formula  symmetry  method  calculated excess of the least direct gap over the band gap by DD-RSH-CAM [eV]
ScGaO3  P6_3cm, No. 185  DD-RSH-CAM with spin-orbit coupling  0.14
HgZn6O7  R3, No. 146  DD-RSH-CAM with spin-orbit coupling  0.00
KBaZrNbO6  F-43m, No. 216  DD-RSH-CAM with spin-orbit coupling  0.00
InGaAl2Te6  P1  DD-RSH-CAM with spin-orbit coupling  0.18